Simulation summary

rock-salt ZrN, at 7.5 GPa | r2SCAN | resistivity ρ at 300 K: 12.9 μΩ-cm; vs experiment: ZrN (rock-salt, Fm-3m) at ambient pressure: resistivity = 13.6 μΩ cm (bulk, approximate)